ErVO4 [I41/a], (001) surface, 8.3 Å film by GGA-PBEsol (remark: doubtful: the run may have ended in a false, metastable or unconverged electronic or spin state) => specific surface energy 0.71 J m⁻²